Calculated properties

* formation of cyclo[C(CH2CH3)CH2CH2CH2CH]* and H* from cyclo[C(CH2CH3)CH2CH2CH2CH2]* on the Ru(10-15) facet: RPBE//rev-vdW-DF2 (remark: not checked against measurements) energy change of the surface reaction, each species adsorbed on its own -0.67 eV